HfZn6Ba6S14 (I4/mcm, #140)
functional: r²SCAN with spin–orbit coupling
spin-splitting energy ΔE (VB): 0.00 meV
valence-band linear Rashba/Dresselhaus spin-splitting coefficient: 0.00 eV Å
energy separation of the spin-split conduction bands: 0.00 meV
conduction band spin splitting parameter α_c: 0.00 eV Å

RbLiMg(BH4)4 (Aea2)
functional: r²SCAN with spin–orbit coupling
spin-splitting energy ΔE (VB): 0.00 meV
energy separation of the spin-split conduction bands: 0.00 meV

SrTcO4I (C2/m)
functional: r²SCAN with spin–orbit coupling
spin-splitting energy ΔE (VB): 0.00 meV
valence-band linear Rashba/Dresselhaus spin-splitting coefficient: 0.00 eV Å
energy separation of the spin-split conduction bands: 0.00 meV
conduction band spin splitting parameter α_c: 0.00 eV Å

Bi2(SO4)3 (bismuth sulphate) (R-3, #148)
functional: r²SCAN with spin–orbit coupling
spin-splitting energy ΔE (VB): 0.00 meV
valence-band linear Rashba/Dresselhaus spin-splitting coefficient: 0.00 eV Å
energy separation of the spin-split conduction bands: 0.00 meV
conduction band spin splitting parameter α_c: 0.00 eV Å